Simulation summary

Crystal & Space group & Theory & Formation energy [eV per atom] \\
\hline
Tl2Ca2PuO6 & C2/m & r2SCAN & -2.37 \\